Calculated properties

| formula | space group | method | volume [Å³ per atom] |
|---|---|---|---|
| Hf5N3Zr | C2/m, monoclinic | DFT (r2SCAN) | 15.5 |
| Cu8InSnY2 | P-4m2, tetragonal | DFT (r2SCAN) | 15.5 |